First-principles data

- ordered Sr2Mo0.5W0.5O4 [Cmmm, No. 65]: r2SCAN meta-GGA enthalpy of formation -2.77 eV atom⁻¹
- Sc4GeO8 (100) surface [C2/m, No. 12], 10.1 Å thick film: r2SCAN meta-GGA ionization potential (IP) 8.58 eV
- CuC2NH2Br [P-1], sheet, 1 layer: rVV10 cleavage energy 0.32 J m-2
- Sr5N2S2 [C2/m, No. 12]: r2SCAN meta-GGA lowest Γ-point phonon frequency excluding acoustic modes (imaginary reported as negative) 62.70 cm-1
- LiTiTe2 (11-20) surface [P-3m1, No. 164], 9.7 Å thick film: r2SCAN meta-GGA (remark: doubtful) ionization potential (IP) 4.60 eV
- Zr6VSb2 [P31m, No. 157]: DFT-LDA mean density of states in a window of roughly ±0.4 eV centred on E_F 0.905 states/eV per atom
- RhNiZn2 (110) surface [Fm-3m, No. 225], 6.2 Å thick film: vdW-DF3-opt2 mean density of states in a window of roughly ±0.2 eV centred on E_F 0.625 states/eV per atom
- CuBS2 [I-42d, No. 122], point defect Br_S, site fraction 1/16: SevenNet-l3i5 (machine-learned potential) substitution energy 0.97 eV
- YNb2B6 [P6/mmm, No. 191]: DFT (PBEsol) (remark: without LO-TO splitting) highest-frequency Γ mode without LO–TO splitting 848 cm-1
- zinc metasilicate (ZnSiO3) [Ibam, No. 72], point defect Ni_Si, site fraction 1/8: HSE06 hybrid DFT (remark: doubtful: it includes the strain energy of another functional's geometry) substitution energy 8.92 eV
- Mn2FePtNi2 (110) surface [P4mm, No. 99], 3.8 Å thick film: DFT (PBEsol) total magnetic moment per atom 2.08 μ_B/atom
- Mn3Ga2Al2 (100) surface [C2/m, No. 12], 12.1 Å thick film: HSE06 hybrid DFT total magnetic moment per atom 1.53 μ_B/atom
- NbV3Cu8 [C2/m, No. 12]: BEEF-vdW V/N 13.0 A^3/atom
- zinc oxide (ZnO) [Pbca, No. 61], (100) facet, 8.2 Å thick film: DFT (PBEsol) surface energy σ 0.64 J m-2
- ordered InSe0.75S0.25 [Pm, No. 6], neutral point defect In_i, 32-atom host supercell, chemical potentials taken from the elemental phases: rVV10 (remark: doubtful) defect formation energy 1.53 eV
- CuIrS2, (11-20) surface slab, roughly 14 angstroms thick, using the ordered phase's crystallographic axes: BLYP CBM depth below vacuum 4.59 eV